First-principles data

DFT-PBEsol run on Ba2ScSbO6 [Fm-3m, No. 225], Ge substituting for Sb, 1 of 4 replaced finished: ΔE_sub = 1.5 eV